{"formula": "W2C", "sg": "P-31m", "experimental value": "W2C (hexagonal): cohesive energy 8.44 eV per atom (atomization energy from thermochemical data at 298 K)", "xc": "r²SCAN", "N(E_F) with SOC [per eV per atom]": 0.54, "atomisation energy per atom including spin-orbit effects [eV per atom]": 7.58}
{"formula": "Sb5Se8", "sg": "#216", "xc": "r²SCAN+rVV10", "N(E_F) with SOC [per eV per atom]": 0.42}
{"formula": "ullmannite-type PdSSb", "sg": "#198", "xc": "r²SCAN", "N(E_F) with SOC [per eV per atom]": 0.36}
{"formula": "MgFeIrO6", "sg": "P-31c", "xc": "r²SCAN+U", "N(E_F) with SOC [per eV per atom]": 0.35}
{"formula": "Cu2CdSnTe2S2", "sg": "Fmm2", "xc": "r²SCAN+rVV10", "N(E_F) with SOC [per eV per atom]": 0.005}
{"formula": "Ag2CuS4Sb", "sg": "#121", "xc": "r²SCAN", "N(E_F) with SOC [per eV per atom]": 0.004}
{"formula": "Sr4Bi3", "sg": "I-43d", "xc": "r²SCAN+rVV10", "N(E_F) with SOC [per eV per atom]": 0.40}
{"formula": "Ca3N6W2", "sg": "#139", "xc": "r²SCAN", "N(E_F) with SOC [per eV per atom]": 0.08, "atomisation energy per atom including spin-orbit effects [eV per atom]": 5.65}